| compound | space group | system | functional | remark | result |
|---|---|---|---|---|---|
| Mn2TaSc2 | Cmmm, No. 65 | - | HSE06 | doubtful: it relaxed to a cell whose proportions differ from the given one's by over 8% | ΔE_f 0.22 eV/atom |
| Ga5Co4Rh | P4/mmm, No. 123 | - | HSE06 | - | computed band gap 0.00 eV |
| InCu3AuAg | P-3m1, No. 164 | P-3m1 order with 100% unlike pairs | HSE06 | doubtful: it includes the strain energy of another functional's geometry | energy relative to the P3m1 ordering 5.246 meV atom⁻¹ |
| CaPdRuGe2 | I-4m2 | - | OFR2 | - | density of electronic states g(E) within roughly 0.2 eV on either side of the Fermi level 0.339 states/eV per atom |
| Ge2C3 | R3m | at 2 GPa | GFN1-xTB (tight binding) | - | density of electronic states g(E) within roughly 0.2 eV on either side of the Fermi level 0.172 states/eV per atom |
| Si2CGe | Cm, No. 8 | +1.5% biaxial strain in the (001) plane, other dimensions held | LDA | - | density of electronic states g(E) within roughly 0.4 eV on either side of the Fermi level 0.097 states/eV per atom |
| SnZnSSe | P3m1 | - | r2SCAN+rVV10 | - | orientationally averaged effective hole mass (harmonic average) 0.410 m0 |
| MgZrCoIn | P42/mmc | - | PBEsol | - | total magnetic moment per atom 0.04 Bohr magnetons per atom |